When Y2Hf2Ir3 [R-3m] is calculated with LDA, the density of electronic states g(E) within roughly 0.2 eV on either side of the Fermi level is 0.410 states/eV per atom. When the (101) face of tetragonal Co<sub>2</sub>CuPt<sub>3</sub> [P4/mmm] (10.4 Å film) is calculated with AM05, the density of electronic states g(E) within roughly 0.2 eV on either side of the Fermi level is 1.032 states/eV per atom, the spin polarization near the Fermi level is -57.55 % and the maximum site-projected spin moment is 2.029 μ_B. When the (010) face of orthorhombic As<sub>4</sub>CuGe<sub>3</sub> [Pmn2<sub>1</sub>] (13.3 Å film) is calculated with r²SCAN, the density of electronic states g(E) within roughly 0.2 eV on either side of the Fermi level is 0.353 states/eV per atom. When rhombohedral AuCoIn<sub>2</sub>Sb<sub>2</sub> [R-3m] is calculated with HSE06, the density of electronic states g(E) within roughly 0.2 eV on either side of the Fermi level is 0.374 states/eV per atom.